Simulation summary

When Hf3BeN (hafnium beryllium nitride) (space group Cmcm) is calculated with G0W0@r2SCAN, the inelastic lifetime τ of 2 eV electrons in the G0W0 approximation is 5.0 fs, the λ_IMFP of electrons at an energy of 2 eV (G0W0) is 1.9 nm, the λ_IMFP of electrons at an energy of 5 eV (G0W0) is 0.6 nm, the τ_h at 2 eV (G₀W₀) is 2.8 fs and the G0W0 hole inelastic mean free path at 2 eV is 0.8 nm. We ran GGA-PBEsol on a (11-20) slab of Sr-Pd-Sn compound SrPd6Sn4 (space group P-6m2) and found that its specific surface energy is 1.08 J/m2. We ran Ziman's formula (on r2SCAN's electron-phonon coupling, with PBEsol's spin-orbit correction) on the Na-Tl-Pb compound NaTl5Pb5 (space group Cm) and found that its temperature coefficient of the phonon-limited resistivity at 300 K (r2SCAN, with any spin-orbit correction) is 0.335 % per K. We ran GGA-PBEsol on La4ON2 (space group R-3m) and found that its volumetric mass density is 6.95 g/cc, its formation energy ΔE_cp relative to the most competing phases is 12 meV atom⁻¹ and its Fermi-level density of states is 0.67 per eV per atom. We ran r2SCAN+rVV10 on a (21-31) slab of barium titanium selenide (space group P63/mmc) and found that its specific surface energy is 0.47 J/m2. We ran r2SCAN+DMFT at 600 K with no U on the anions on Ni3O5H4 (space group P-3m1) and found that its optical absorption edge of the insulator at α = 5 μm⁻¹ from dynamical mean-field theory is 4.6 eV, its solar absorptance α_s of a 200 nm thick film (DMFT) is 0.3 %, its absorption coefficient at a wavelength of 633 nm from dynamical mean-field theory is 0.0 per μm, its DMFT-calculated reflectivity R at λ = 633 nm is 8 % and its paramagnetic band gap in the DMFT optical calculation is 2.9 eV. We ran r2SCAN+rVV10 on CrSeCl (space group Pmmn) (remark: without scattering by spins) and found that its aa component of the lattice thermal conductivity tensor at 300 K (BTE with r2SCAN force constants) is 25.03 W m⁻¹ K⁻¹, its lattice thermal conductivity along the b axis at 300 K (BTE, r2SCAN) is 12.97 W m⁻¹ K⁻¹, its κ_L along c at 300 K (r2SCAN-BTE) is 1.15 W m⁻¹ K⁻¹, its isotope-pure κ_ph at T = 300 K, averaged over directions (BTE, r2SCAN) is 13.88 W m⁻¹ K⁻¹ and its largest principal value of the lattice thermal conductivity tensor at 300 K from r²SCAN with van der Waals interactions is 25.0 W m⁻¹ K⁻¹. We ran r²SCAN on Ba3Pt2Zn2As4 (barium platinum zinc arsenide) (space group C2/m) and found that its total magnetic moment per atom is 0.00 μ_B/atom.